Crystal & Case & Functional & Remark & Result \\
\hline
the reaction Si2Cl6* → 2 SiCl3* on Si-terminated PtSi(011) (axes b < a < c) & - & optB88-vdW//rev-vdW-DF2 & not checked against measurements & surface reaction energy ΔE, each adsorbate in its own cell -1.68 eV \\
the reaction Al(CH3)2Cl* + TiBr4* → Al(CH3)2BrCl* + TiBr3* on Al-terminated γ-TiAl(110) & - & optB88-vdW//rev-vdW-DF2 & this method puts whole depositions too far uphill & surface reaction energy ΔE, each adsorbate in its own cell 0.25 eV \\
wurtzite CoO(0001) with 5.7 bridging OH per nm² (a model of native cobalt oxide) & reaction Ru(tmm)(CO)3 → Ru(tmm)(CO)2* + CO (Ru(tmm)(CO)3 = tricarbonyl(trimethylenemethane)ruthenium) at a full inhibitor layer of acetylacetone (enol) (bound by Hacac + OH* → C5H7O2* + H2O; 2.8 per nm²), surface cell area 1.40 nm² & optB88-vdW//r²SCAN+rVV10 & not checked against measurements; this method nearly closes the oxide's gap & ΔEr for forming the adsorbed products from the non-interacting reactants 1.20 eV; ΔE, separated reactants → separated products 1.38 eV \\
the reaction Ti(N(CH3)2)2Cl* → Ti(N(CH3)2)2* + Cl* on Al-terminated Al3Ti(110) & - & rev-vdW-DF2 & this method puts whole depositions too far uphill & surface reaction energy ΔE, each adsorbate in its own cell 0.43 eV \\
bare WC(0001), ending in W & etch step XeF2(g) → F (on 1 W) + XeF (on 3 W) (XeF2 breaking its Xe-F bond), 0.88 nm² supercell & r²SCAN+rVV10 & not checked against measurements & reaction energy referenced to the separated reactants -3.18 eV \\
SiHBr(ads) → SiH(ads) + Br(ads) on the Mo(321) surface & - & RPBE//rev-vdW-DF2 & not checked against measurements & surface reaction energy ΔE, each adsorbate in its own cell -1.19 eV \\
bare (0001) face of ruthenium & reaction Ta(NtBu)(NMe2)3 → Ta(NtBu)(NMe2)2* + NMe2* (Ta(NtBu)(NMe2)3 = (tert-butylimido)tris(dimethylamido)tantalum) at a full inhibitor layer of (dimethylamino)trimethylsilane (bound by SiMe3(NMe2) → SiC5H14N* + ½ H2; 1.9 per nm²), less one molecule per cell,, surface cell area 1.57 nm² & rev-vdW-DF2//r²SCAN+rVV10 & not checked against measurements & ΔEr for forming the adsorbed products from the non-interacting reactants -1.61 eV \\
surface reaction Ni(CH2CHCH2)* + H* = Ni* + CH3CHCH2* on the Ni/Si-terminated (111) facet of NiSi & - & RPBE//rev-vdW-DF2 & this method puts whole depositions too far uphill & surface reaction energy ΔE, each adsorbate in its own cell -0.08 eV \\
I atom transfer from adsorbed TaI4 to the Al-terminated Al3Ta(110) surface, leaving TaI3* & - & r²SCAN+rVV10//rev-vdW-DF2 & this method puts whole depositions too far uphill & surface reaction energy ΔE, each adsorbate in its own cell -0.38 eV \\
bare Cu(111) & reaction acetone → C3H5O* + H* (by C-H scission), 0.88 nm² cell & rev-vdW-DF2//r²SCAN+rVV10 & not checked against measurements & reaction energy before product desorption, relative to the separated reactants, with the surface annealed -0.08 eV \\
a-SiO2 (4.1 OH/nm²) & reaction O-H* + SiH3(NSi2H6) → O-SiH3* + disilazane, surface cell area 1.45 nm² & rev-vdW-DF2//r²SCAN+rVV10 & not checked against measurements; one patch of a glass that a learned potential made; the slab has a lower form & ΔEr for forming the adsorbed products from the non-interacting reactants -0.95 eV; ΔE, separated reactants → separated products -0.44 eV; energy cost of desorbing the volatile by-product 0.50 eV \\
the reaction CH3NC(CH3)NCH2* → CH3NC(CH3)NCH* + H* on Ru/Si-terminated CsCl-type RuSi(110) & - & RPBE//rev-vdW-DF2 & not checked against measurements & surface reaction energy ΔE, each adsorbate in its own cell 0.71 eV \\